First-principles data

formula, symmetry, system, theory, remark, result
Ga₅Au₂SnSb, "Imm2, #44", -, r²SCAN, -, E_form -0.04 eV per atom
YbFe₂Ge₂, "I4/mmm, #139", spins alternating (110) planes, BLYP, doubtful: it includes the strain energy of another functional's geometry, energy relative to the ferromagnetically initialized state -7.69 meV per Fe atom
Sn₃Pb₄Si₃, "Imm2, #44", -, vdW-DF2, doubtful: it includes the strain energy of another functional's geometry, E_form 0.33 eV per atom
Al₇P₄Sb₃, "R3m, #160", -, MACE-MPA-0 (machine-learned potential), -, E_form -0.36 eV per atom